| formula | system | method | remark | vibrational frequency in the harmonic approximation [cm^-1] |
|---|---|---|---|---|
| amorphous SiO2 slab bearing 4.1 OH per square nanometer of surface | gain peak (mostly the O-H stretch of weakly hydrogen-bonded OH bonded to Hf and Si) in the infrared difference spectrum (after less before, reacting groups only, field normal to the surface, 20 cm-1 line width) of the step (O)2HfCl2* + H2O → (O)2HfCl(OH)* + HCl (earlier: HfCl4 binds at O-H and loses Cl as HCl, then the grafted group loses Cl as HCl to another O-H), 1.5 nm² cell | r²SCAN+rVV10 | such values missed their lab check in r2SCAN+rVV10; one small patch, and a learned potential made the glass; the product may have lower forms | 3637 |